DFT results

* amorphous InGaZnO4 of low density (5.24 g/cm³), Zn atom (neighbours O at 1.87, 1.88 and 1.92 Å; nearest metal In at 3.02 Å; 2.2 Å from the defect) at an O vacancy (charge +2; the missing O was bonded to 1 In, 1 Ga and 1 Zn; nearest metals In at 2.2 Å, Zn at 2.2 Å, Ga at 2.8 Å, Zn at 3.1 Å and In at 3.5 Å): r²SCAN (remark: not checked against measurements; a learned potential made the glass; includes a lasting rearrangement of the glass; without the cell's charged background, about 0.2 eV higher per unit of positive charge; with the core hole its sign may differ) initial-state chemical shift of the Zn 1s binding energy from its mean in the defect-free film 0.86 eV, initial-state ΔBE(Zn 1s) vs. the same atom without the defect 1.10 eV